* Cu2SnSe2S (space group No. 36): DFT-r2SCAN λ (r2SCAN, 0.05 holes/atom) 0.143, Allen–Dynes log-average phonon frequency (0.05 holes/atom, r2SCAN) 11.9 meV, r2SCAN superconducting transition temperature from anisotropic theory with 0.05 holes per atom 0.0 K, superconducting critical temperature Tc at a hole concentration of 0.05 per atom in r2SCAN 0.0 K
* Cd2Ge2AsP3 (space group C2): DFT-r2SCAN λ (r2SCAN, 0.05 holes/atom) 0.274, Allen–Dynes log-average phonon frequency (0.05 holes/atom, r2SCAN) 14.8 meV, r2SCAN superconducting transition temperature from anisotropic theory with 0.05 holes per atom 0.0 K, superconducting critical temperature Tc at a hole concentration of 0.05 per atom in r2SCAN 0.0 K